DFT results

Ca4Au5Si3 in Cm, neutral Ca vacancy (next to 7 Au, 4 Ca and 5 Si), 36-atom cell, from the pure elements / optB88-vdW (remark: doubtful: it includes the strain energy of another functional's geometry) / E_f 2.80 eV
PtAu8Ag6 in No. 148 / r²SCAN+SOC / calculated band-gap energy 0.00 eV
ordered W0.5Mo0.5 in No. 129, neutral H interstitial, 32-atom cell, W-rich / PET-MAD-S 1.6 (machine-learned potential) / E_f 0.66 eV
CaCo2BP in No. 107, (100) surface, 5.4 Å film / SevenNet-l3i5 (machine-learned potential) / surface energy γ 1.70 J/m²
Au3Cu3Ga in P63/m, (10-10) surface, 12.5 Å film / DFT (r2SCAN) / average nearest-neighbor distance 2.535 Å / z_max − z_min of the slab's atomic positions 11.53 Å / shortest interatomic distance 2.438 Å
TlCdSbBr6 in P312 / DFT (PBEsol) / minimum optical phonon frequency ω_min at the Γ point (imaginary modes negative) 19.95 cm-1 / ⟨ε∞⟩ 4.750 / orientationally averaged refractive index in the long-wavelength limit 2.179
Sr2Pt3AgSn4 in No. 115, Pd replacing Pt (4-fold site), 1 in 12 / DFT (PBEsol) / density of electronic states g(E) within roughly 0.4 eV on either side of the Fermi level 0.459 states/eV per atom
WMoS2Se2 in Pmc21, sheet, 2 layers / vdW-DF3-opt2 / IP 5.46 eV